Computed values

Within DFT (r2SCAN), a Zn atom (with a share of the trapped electrons; neighbours O at 1.92 and 1.94 Å; nearest metal Ga at 2.55 Å; 1.4 Å from the defect) at an O vacancy (charge 0; the missing O was bonded to 1 Ga and 2 Zn; nearest metals Zn at 1.4 Å, Zn at 1.6 Å, Ga at 1.6 Å, Zn at 3.5 Å and Ga at 3.6 Å) in amorphous InGaZnO4 of low density (5.24 g/cm³) (remark: not checked against measurements; a learned potential made the glass; with the core hole its sign may differ) is found to have an initial-state Zn 1s core-level binding energy shift relative to the Zn average in the defect-free film of 1.01 eV and an initial-state chemical shift of the Zn 1s XPS binding energy from the same atom's defect-free value of 1.09 eV.